Calculations on rhombohedral Cd<sub>2</sub>ScIn<sub>3</sub>O<sub>8</sub> (R-3m, No. 166) with WC yield a computed band-gap energy of 1.40 eV.
With HSE12s, we obtain for cubic Tl<sub>2</sub>PtF<sub>6</sub> (Fm-3m, No. 225) a computed band-gap energy of 4.62 eV.
Calculations on monoclinic In<sub>2</sub>BiSbSe<sub>4</sub> (P2/m, No. 10) with WC yield a computed band-gap energy of 0.00 eV.
With HSE06, we obtain for rhombohedral Rb<sub>2</sub>Na<sub>2</sub>HgAs<sub>2</sub> (R-3m, No. 166) (lattice parameters set to K<sub>2</sub>Na<sub>2</sub>HgAs<sub>2</sub> values) a computed band-gap energy of 1.38 eV.
With PBEsol, we obtain for tetragonal RbMg<sub>4</sub>P<sub>2</sub>As (P4/mmm, No. 123) a computed band-gap energy of 1.03 eV.
Calculations on cubic Mo<sub>2</sub>WAl (Fm-3m, No. 225) with LDA (VWN) yield a computed band-gap energy of 0.00 eV.
Calculations on triclinic ZnInGaTe<sub>2</sub>S<sub>2</sub> (P1, No. 1) with rSCAN yield a computed band-gap energy of 1.50 eV.
Calculations on trigonal CoPtW<sub>2</sub>P<sub>4</sub> (P-3m1, No. 164) with OFR2 yield a computed band-gap energy of 0.00 eV.